Calculated properties

Formula  Space group  Functional  Wavelength of the dip in reflectivity [nm]  dip reflectivity R_dip [%]
Hf6GeBi2  P-62m, no. 189  r2SCAN meta-GGA  410  33
Ca2PtGe2  P4/mbm, no. 127  r2SCAN meta-GGA  620  41
HfRhCuSn  F-43m  r2SCAN meta-GGA  440  40
CaAlSn2  I4/mmm  r2SCAN meta-GGA  610  50
In4SbSe3  I4/mmm, no. 139  r²SCAN+rVV10  690  35
CaZn2Al  Cmcm, no. 63  r2SCAN meta-GGA  530  58
TiGe  Pnma  r2SCAN meta-GGA  420  39
LiScPdAl  F-43m, no. 216  r2SCAN meta-GGA  410  36
La2Ga6Sn  P-3m1, no. 164  r2SCAN meta-GGA  460  61
Sr3La3ScTe8  R-3m, no. 166  r²SCAN+rVV10  400  24
Mg3TiIr2  Fd-3m  r2SCAN meta-GGA  690  47
Ti2NbSi6  C222, no. 21  r2SCAN meta-GGA  660  46
MgHfPt2  Fm-3m  r2SCAN meta-GGA  470  27
BaPtAuBiSb  P2_1/m, no. 11  r²SCAN+rVV10  540  42
Ti2Ni4Cu3  P-3m1  r2SCAN meta-GGA  480  54
Ti4AuSnN2  P-6m2  r2SCAN meta-GGA  680  51